scalar-relativistic r2SCAN gives an isolated pair of neutral Li and Cr atoms (lowest electronic state found, the interaction energy over the bare nuclei's repulsion) (remark: not checked against measurements) a screening function at an interatomic distance of 2.2 Å of -0.000884. HSE06 on r2SCAN geometries gives a Zn atom (bonded to 5 O; 3.75 Å from the defect) at interstitial H (charge -1; as a hydroxyl; nearest metals Zn at 2.3 Å, Zn at 2.5 Å, Ga at 2.6 Å, Zn at 2.6 Å and Ga at 2.7 Å) in a-InGaZnO4 (remark: such values missed their lab check; a learned potential made the glass; metals trap two of the electrons, and in HSE06 such forms are almost never as stable as charge +1) a C_Q(⁶⁷Zn) of -15.4 MHz. PBEsol + Boltzmann transport predicts that C40 VSi2 (space group P6222) (remark: the same calculation in r2SCAN missed its lab check) has a phonon-limited electron mean free path at 295 K along the a axis, calculated as ρλ divided by the phonon-limited resistivity of 2.77 nm, an electron mean free path λ along c at 295 K, from the ρλ product and the phonon-limited resistivity of 4.57 nm, an electron mean free path along [100], weighted by contribution to the current, at 295 K of 3.33 nm and a c-axis electron mean free path at 295 K (current-weighted average) of 6.22 nm. RPBE//rev-vdW-DF2 predicts that F-covered RhAl(110) surface with Al/Rh termination (atomic F adlayer) (1.01 nm² surface supercell) (remark: not checked against measurements; the surface itself rearranges; may be far too high, as forms that rebuild the surface were set aside) has an E_f per adsorbate at 11.9 nm⁻² (average, referenced to F2(g)) of -3.20 eV. LAK ΔSCF on r2SCAN geometries gives the metal atom (of those within 4 Å) whose 1s level changes most at an O vacancy (charge +2) in amorphous indium gallium zinc oxide with an atomic ratio of In:Ga:Zn = 2:1:3 (remark: not checked against measurements; a learned potential made the glass; without the cell's charged background, about 0.2 eV higher per unit of positive charge; some sites include a lasting rearrangement of the glass) an average Zn 2p chemical shift at 4 zinc sites from the mean zinc binding energy in the defect-free film of 0.74 eV, a minimum Zn 2p core-level binding-energy shift over 4 Zn sites (relative to the Zn mean in the defect-free film) of 0.12 eV and a Zn 2p core-level binding energy shift relative to the Zn average in the defect-free film (maximum over 4 sites where the atom is Zn) of 1.16 eV. r2SCAN+rVV10 gives the reaction Si-H* + MoOCl4 → Si-MoOCl3* + HCl on 4H-SiC(0001), with one H on each top Si atom (0.98 nm² cell) (remark: on the hexagonally stacked one of this polytype's two terraces) a dTS(H–Cl) of the bond formed in the reaction of 1.52 Å, a dTS(Mo–Si) of the bond formed in the reaction of 3.68 Å, a Si–H separation at the saddle point for the bond that breaks of 2.23 Å and a lower bound on the imaginary frequency of the transition state of 572 cm-1. ωB97X-D3(BJ) gives gaseous Te(iPr)Cl⁻ (doublet, anion of: chloro(isopropyl)tellurium) a ZPVE of 2.573 eV. transition-state theory on optB88-vdW//r2SCAN+rVV10 predicts that the reaction [C6H13S]* + Ru(EtCp)2 → EtCp* + [C6H13S]Ru(EtCp) (Ru(EtCp)2 = bis(ethylcyclopentadienyl)ruthenium) at a full inhibitor layer of hexanethiol (bound by HexSH → C6H13S* + ½ H2; 5.6 per nm²), less one molecule per cell, on bare (100) face of TiN (surface cell area 1.78 nm², p = 10 Pa) (remark: not checked against measurements; from a constrained structure, not a true saddle; the final products' energy is unknown; with estimated vibrations) has a log10 of the site-normalized net reaction rate in s⁻¹ at 150 °C, with competing channels neglected of -61.4, a log10 of the site-normalized net reaction rate in s⁻¹ at 250 °C, with competing channels neglected of -49.9 and a log10 of the site-normalized net reaction rate in s⁻¹ at 350 °C, with competing channels neglected of -42.0. r2SCAN+rVV10//rev-vdW-DF2 gives gaseous GaC5H15N2 in the saturated vapor over solid Ga2(NMe2)4(Me)2 (type: molecular crystal, space group: P21/c, Z (primitive): 4, model: ordered (actual crystal disordered)) (remark: the same calculation in rev-vdW-DF2 missed its lab check on differences between like compounds; melting and decomposition are ignored) a mole fraction at T(P_vap = 1 Torr) of 7.6e-06. DFT-r2SCAN gives an O atom (bonded to 2 Ga and 1 Zn; 2.78 Å from the defect) at an O vacancy holding one H (charge -1; as H on metal; the missing O was bonded to 2 Ga and 2 Zn; nearest metals Ga at 1.4 Å, Ga at 1.7 Å, Ga at 2.1 Å, Ga at 3.0 Å and Ga at 3.6 Å) in amorphous Ga-Zn oxide (Ga:Zn = 5:1) (remark: such values missed their lab check; a learned potential made the glass; metals trap two of the electrons, and in HSE06 such forms are almost never as stable as charge +1) an electric quadrupole coupling constant C_Q of the O-17 nucleus of 4.01 MHz and an asymmetry parameter η of the electric field gradient tensor of 0.46. r2SCAN+rVV10 gives 3-atom aluminum cluster on the (0001) surface of ruthenium (most stable isomer lying flat on the surface) a r_min(Al-Al) within the cluster of 2.73 Å, a d_min to surface Ru of 2.50 Å, a Σq_Bader over the cluster atoms of 3.39 e, a total Hirshfeld spin moment of the cluster of 0.0 μB and a cluster–support adhesion energy, E_adh (gas-phase cluster fixed in the adsorbed geometry as reference, positive for binding) of 10.01 eV. r2SCAN-D4/SMD//B3LYP-D4 predicts that Si–O bond cleavage in Si(OH)3-OSi(OH)3 (a cluster model of SiO2) by OH⁻ in aqueous solution (1 further explicit water, etchant at 1 mol/L, associative path) (remark: this method missed its lab check; with so few waters the separated reactants lie too high, so the etchant seems too reactive) has a Gibbs energy of activation at 25 °C taken as the largest increase from the reactants or any preceding minimum of 54.4 kJ mol⁻¹ and a per-bond log10 TST rate (rate in s⁻¹) for 1 M etchant at T = 25 °C of 3.3. LAK ΔSCF on r2SCAN geometries gives an O atom (of a hydroxyl; neighbours In at 2.12 Å (which has 5 O), In at 2.17 Å (5 O); H at 0.981 Å; 0.98 Å from the defect) at interstitial H (charge -1; as a hydroxyl; nearest metals In at 2.5 Å, In at 2.6 Å, In at 2.8 Å, Zn at 2.8 Å and Ga at 3.0 Å) in amorphous indium gallium zinc oxide with an atomic ratio of In:Ga:Zn = 1:1:2 (remark: a learned potential made the glass; metals trap two of the electrons, and in HSE06 such forms are almost never as stable as charge +1; includes a lasting rearrangement of the glass; without the cell's charged background, about 0.2 eV higher per unit of positive charge) an oxygen 1s core-level binding energy minus its mean value in the film without defects of 1.16 eV. RPBE//rev-vdW-DF2 predicts that the reaction CH3C(CH3)N* + O* → CH3C(CH2)N* + OH* on Mo(321) has an activation energy Ea (reference: reactants adsorbed separately) of 1.37 eV. scalar-relativistic Hartree-Fock predicts that an isolated pair of neutral K and Y atoms (lowest electronic state found, relative to the separate atoms) (remark: not checked against measurements) has an interatomic potential at 1.2 Å of 71.36 eV, an interatomic potential at 1.3 Å of 51.11 eV, an interatomic potential at 1.4 Å of 37.07 eV, an interatomic potential at 1.5 Å of 27.21 eV, an interatomic potential at 1.6 Å of 20.14 eV and an interatomic potential at 1.8 Å of 11.18 eV. r2SCAN molecular dynamics gives the O PKA in HfO2 (hafnium oxide) (monoclinic baddeleyite, a < b < c, β = 99°, PKA site CN = 4 (Hf), N = 192 atoms, T = 0 K, recoil angle ≈ 3° to [010] and 48° to a bonded neighbor's direction, O atom 2.7 Å ahead at impact parameter 0.4 Å, E_PKA = 24.8 eV, one MD run) a number of hafnium vacancies remaining of 0.00, a number of oxygen vacancies remaining of 1, a residual misplaced atom count (interstitial, shifted or anti-site) of 2, a number of atoms that replaced another atom of the same element of 2 and a final PKA displacement of 0.1 Å. r2SCAN+rVV10 predicts that the reaction SiH3Cl(g) → SiH2Cl* + H* (dissociative adsorption) at the two atoms of one dimer (bare Si and bare Si) on otherwise hydrogen-covered silicon (001)-(2×1) surface (surface cell area 2.36 nm²) has a transition-state interatomic distance of the Si–Si bond made in the reaction of 2.78 Å, a d(H–Si) at the TS (bond formed) of 1.65 Å, a R(Si-H) in the transition-state geometry, bond broken of 1.63 Å and a lower bound on the imaginary frequency of the transition state of 56 cm-1. HSE06-D3(BJ)//r2SCAN+rVV10 predicts that the reaction Al* + 3 HCl(g) + NH3(g) → Al vacancy holding 3 H + AlCl3(NH3)(g) at a top Al atom (originally bonded to 3 O) on bare (0001) surface of α-Al2O3 (surface unit cell of 1.37 nm²) (remark: not checked against measurements) has a ΔE_overall per atom removed of -2.90 eV. ωB97M-V//PBE0-D3(BJ) gives the gas-phase reaction AsEt3 → AsHEt2 + C2H4 (remark: not checked against measurements) a ΔH‡ (298 K), one step of 282.4 kJ mol⁻¹, a one-step free-energy barrier, ΔG‡, at T = 298 K and p = 1 bar of 280 kJ mol⁻¹, a one-step free-energy barrier, ΔG‡, at T = 500 K and p = 1 bar of 278 kJ mol⁻¹ and a one-step free-energy barrier, ΔG‡, at T = 700 K and p = 1 bar of 276 kJ mol⁻¹. scalar-relativistic PBE0 predicts that a single gas-phase pair of neutral He and N atoms (lowest state found, head-on (180° c.m. scattering), c.m. energies) (remark: not checked against measurements) has a r_min(E = 1 eV) of 1.631 Å, a r_min(E = 3 eV) of 1.327 Å, a r_min(E = 10 eV) of 0.736 Å, a r_min(E = 30 eV) of 0.547 Å, a r_min(E = 100 eV) of 0.3746 Å and a r_min(E = 300 eV) of 0.2348 Å. RPBE gives the Al adatom on Al-terminated D023 Al3Zr(101) (unreconstructed, termination with the lowest surface energy) (remark: the same calculation in r2SCAN missed its lab check on pure metals' adatoms) a migration barrier along [010] of 0.19 eV, an Ea of diffusion ∥ [010], formation energy included, stoichiometric crystal at 300 °C of 0.80 eV, a hopping barrier across [010] of 0.54 eV and an activation energy for diffusion perpendicular to [010] (formation + migration), stoichiometric crystal at 300 °C of 1.15 eV. r2SCAN+rVV10//rev-vdW-DF2 predicts that N2 adsorbed on the Al-terminated Al3Ta(110) surface (remark: the same calculation in rev-vdW-DF2 missed its lab check) has an adsorption energy (negative values indicate binding) of -0.02 eV and an energy of formation from NH3(g) and H2(g) of 1.97 eV. r2SCAN on r2SCAN+rVV10 geometries predicts that an N atom (in C6H18HfN3; bonded to 2 C and Hf; N-C 1.45 Å, N-Hf 2.07 Å) of the adsorbed product of the step N-H* + Hf(NMe2)4 → N-Hf(NMe2)3* + HNMe2 on amorphous Si3N4 with NH2 and NH surface densities of 4.3 and 4.3 nm⁻², respectively (at a coverage of 0.86/nm²) (remark: one small patch, and a learned potential made the glass; the surface is metastable, as it has a lower form; the product may have lower forms) has a N Bader charge (ground state) of -1.28 e, a final-state Bader charge of N, including the core-hole charge of -1.19 e and a number of electrons gained by the adsorbate on core-hole formation from Bader analysis, which overestimates the charge transfer of 0.17. ωB97M-V//ωB97X-D3(BJ) predicts that gaseous RuF2(NH2) (name: amidodifluororuthenium) (remark: a ground state's spin is unsure) has a ΔE_relax (cation, neutral geometry → cation geometry) of -0.28 eV and an energy change of the anion on relaxation from the neutral geometry of -0.62 eV. ωB97M-V//ωB97X-D3(BJ) predicts that gaseous MoF4(NHMe) (name: tetrafluoro(methylamido)molybdenum) (remark: not checked against measurements) has an ionization energy (adiabatic) of 9.24 eV. DFT-r2SCAN predicts that C_As in CuAu-I ordered InGaAs2 (In and Ga in alternate (001) planes (the real alloy is mostly random), charge -1, C2v symmetry, local vibrational mode: the highest of 3) has a harmonic isotope shift ν(¹³C) − ν(¹²C) for substitution of the defect C atom of -20.3 cm-1. ωB97M-V/SMD//B3LYP-D4 predicts that the aqueous cleavage of the In-N bond of In(OH)F(H2O)-NHIn(OH)2(H2O) (a cluster model of InN) by HF with H3O⁺ (3 further explicit waters, etchant at 1 mol/L, its parts already together, a path on which the metal first binds the new group) (remark: this method missed its lab check; the metal has fewer neighbors than in many solids, so may react far more easily than its film; the metal may hold too few waters; ωB97M-V's barriers on metals are below measured ones; forms with a further bridge, which can be much lower, were left out) has a Gibbs energy of activation at 25 °C taken as the largest increase from the reactants or any preceding minimum of 82.1 kJ mol⁻¹ and a common logarithm of the transition-state theory (TST) rate per bond per second with 1 molar pre-associated etchant at 25 °C of -1.6. B3LYP-D4/C-PCM predicts that the aqueous cleavage of the Si-N bond of Si(OH)-NH at a corner of the cage Si4(NH)6, whose other corners bear H (a cluster model of silicon nitride) by acid hydrolysis with H3O⁺ (1 M etchant, 3 more waters treated explicitly, associative channel) (remark: this method missed its lab check; ωB97M-V's Si-N barriers are far below those from measured etch rates) has a Gibbs energy change at 25 °C on going from the structure at the foot of the ωB97M-V barrier to the one at its top of 26.4 kJ mol⁻¹. optB88-vdW//rev-vdW-DF2 gives CH3C(CH2)CH3/Rh(111) (remark: the same calculation in rev-vdW-DF2 missed its lab check) an adsorption energy (negative values indicate binding) of -1.22 eV and an energy of formation from CH4(g) and H2(g) of 2.05 eV. HISS predicts that an O vacancy near the interface of amorphous HfO2 on amorphous InGaZn4O7 (0.2 Å into the amorphous HfO2 from interface 1) (remark: one site in one model; one charge is only metastable; includes a wider rearrangement of the stack; the same calculation in HSE06 missed its lab check) has a thermodynamic transition level ε(+1/0) relative to the valence band maximum of amorphous InGaZn4O7 of 4.39 eV. HSE06 on r2SCAN+rVV10 geometries predicts that Zn-doped polar orthorhombic Hf0.5Zr0.5O2 (Pca2₁) with Zn on 3.12% of cation sites and charge-compensating vacancies on 1.56% of O sites (σ = 0, Zr16Hf15ZnO63 SQS (one configuration), homogeneous P reversal through P4_2/nmc) (remark: not checked against measurements) has a ferroelectric switching barrier of 44.0 meV per formula unit. r2SCAN ΔSCF on r2SCAN+rVV10 geometries gives an O atom (in Cl3H2HfO3Zr; bonded to H and Zr; accepting an H bond from O) of the adsorbed product of the step Zr-O-H* + HfCl4 → Zr-O-HfCl3* + HCl (earlier: ZrCl4 binds at O-H and loses Cl as HCl, then H2O replaces the grafted group's Cl with OH, releasing HCl (three times)) on low-cristobalite SiO2 (101) facet terminated by single silanols at 4.9/nm² (at a coverage of 0.61/nm²) (remark: not checked against measurements; the product may have lower forms) a XPS chemical shift of O 1s vs. O bonded to 2 H in H2O(g) of -1.81 eV, an O 1s binding-energy shift excluding final-state relaxation, relative to O coordinated to 2 H in gaseous H2O of 0.88 eV and a screening term in ΔEB(O 1s) relative to O bound to 2 H in H2O(g) of -2.69 eV.